First-principles data

## TiNbN2 (P-6m2, #187)
GGA-PBEsol results
basal-plane ρλ: 9.949 10⁻¹⁶ Ω m²
ρ_0λ along c: 21.89 10⁻¹⁶ Ω m²

## CuNiSn (I4/mmm, #139)
GGA-PBE results
basal-plane ρλ: 8.677 10⁻¹⁶ Ω m²
ρ_0λ along c: 16.06 10⁻¹⁶ Ω m²
Poisson's ratio from the Hill-averaged bulk and shear moduli: 0.338
longitudinal wave speed c_L in a polycrystal: 4.477 km/s
transverse wave speed c_T in a polycrystalline solid: 2.217 km/s
Debye temperature from elastic constants: 299.3 K

## hcp Zn (P6_3/mmc, #194)
GGA-PBEsol results
basal-plane ρλ: 10.42 10⁻¹⁶ Ω m²
ρ_0λ along c: 7.457 10⁻¹⁶ Ω m²

## δ-WN (P-6m2)
AM05 results
basal-plane ρλ: 5.450 10⁻¹⁶ Ω m²
ρ_0λ along c: 4.794 10⁻¹⁶ Ω m²

## Lu (P63/mmc)
GGA-PBE results
basal-plane ρλ: 14.40 10⁻¹⁶ Ω m²
ρ_0λ along c: 6.097 10⁻¹⁶ Ω m²

## CaCuO2 (P4/mmm)
GGA-PBE results
basal-plane ρλ: 12.66 10⁻¹⁶ Ω m²
ρ_0λ along c: 991.9 10⁻¹⁶ Ω m²

## TiS (P4/nmm, #129)
GGA-PBE results
basal-plane ρλ: 7.061 10⁻¹⁶ Ω m²
ρ_0λ along c: 92.58 10⁻¹⁶ Ω m²

## Sr2N (R-3m, #166), cell parameters taken from Ca2N
GGA-PBE results
basal-plane ρλ: 22.65 10⁻¹⁶ Ω m²
ρ_0λ along c: 81.94 10⁻¹⁶ Ω m²

## ZrGa3 (I4/mmm)
GGA-PBEsol results
basal-plane ρλ: 14.83 10⁻¹⁶ Ω m²
ρ_0λ along c: 16.34 10⁻¹⁶ Ω m²

## TaRuCoTi (P4mm, #99)
GGA-PBE results
basal-plane ρλ: 12.31 10⁻¹⁶ Ω m²

## alpha-Zr (P63/mmc)
GGA-PBEsol results
basal-plane ρλ: 15.08 10⁻¹⁶ Ω m²
ρ_0λ along c: 9.598 10⁻¹⁶ Ω m²
Poisson's ratio from the Hill-averaged bulk and shear moduli: 0.355
longitudinal wave speed c_L in a polycrystal: 4.576 km/s
transverse wave speed c_T in a polycrystalline solid: 2.169 km/s
Debye temperature from elastic constants: 257.4 K
observed: Poisson's ratio 0.34 (polycrystal, crystal bar), longitudinal speed of sound 4650 m/s (hexagonal, 298 K), transverse speed of sound 2250 m/s (hexagonal, 298 K), Debye temperature 290 K (calorimetric, limit T to 0 K)

## NiAs-type SnCu, under 9 GPa pressure
GGA-PBEsol results
basal-plane ρλ: 8.444 10⁻¹⁶ Ω m²
ρ_0λ along c: 10.36 10⁻¹⁶ Ω m²

## hcp Hf (P6_3/mmc, #194), under 4.5 GPa pressure
GGA-PBEsol results
basal-plane ρλ: 14.95 10⁻¹⁶ Ω m²
ρ_0λ along c: 10.79 10⁻¹⁶ Ω m²

## ordered Hf0.5Ti0.5B (R-3m, #166)
GGA-PBE results
basal-plane ρλ: 8.169 10⁻¹⁶ Ω m²
ρ_0λ along c: 8.376 10⁻¹⁶ Ω m²

## MoIr (P-3m1, #164), cell parameters taken from RuIr
GGA-PBEsol results
basal-plane ρλ: 5.419 10⁻¹⁶ Ω m²
ρ_0λ along c: 9.129 10⁻¹⁶ Ω m²

## hcp Y (P6_3/mmc, #194), under 2 GPa pressure
GGA-PBE results
basal-plane ρλ: 14.06 10⁻¹⁶ Ω m²
ρ_0λ along c: 6.174 10⁻¹⁶ Ω m²